formula	symmetry	functional	remark	result
ScNa3Cl6	R-3	r2SCAN+D3(BJ)-ATM	-	average high-frequency dielectric constant 2.705; direction-averaged n(0) 1.645; birefringence Δn (ne − no) 0.038
CsNaSn2Cl6	R3	SG4	doubtful	average high-frequency dielectric constant 3.317; direction-averaged n(0) 1.821; birefringence Δn (ne − no) -0.023
Na2GeBrCl3	Amm2	GGA-PBEsol	-	average high-frequency dielectric constant 3.445; direction-averaged n(0) 1.856
Ca6SeTe2S3	C2	GGA-PBEsol	-	average high-frequency dielectric constant 5.956; direction-averaged n(0) 2.441
RbCsTe2	Pmc21	GGA-PBEsol	doubtful	average high-frequency dielectric constant 6.387; direction-averaged n(0) 2.527
CdRbKFCl3	Imm2	GGA-PBEsol	-	average high-frequency dielectric constant 2.766; direction-averaged n(0) 1.663
Zn5MgTe6	P3m1	EV93	-	average high-frequency dielectric constant 7.318; direction-averaged n(0) 2.705
TaLaMg2O6	C2/m	r2SCAN+D3(BJ)	-	average high-frequency dielectric constant 3.871; direction-averaged n(0) 1.968
Bi2Ag2RbNaK2	Pm	r²SCAN	doubtful	average high-frequency dielectric constant 8.200; direction-averaged n(0) 2.864
titanite-type CaSi2O5	-	r²SCAN	-	average high-frequency dielectric constant 3.095; direction-averaged n(0) 1.759
GaCaH5	P21	AK13	-	average high-frequency dielectric constant 3.520; direction-averaged n(0) 1.876
BiInRb2I6	R-3	GGA-PBEsol	doubtful	average high-frequency dielectric constant 7.266; direction-averaged n(0) 2.696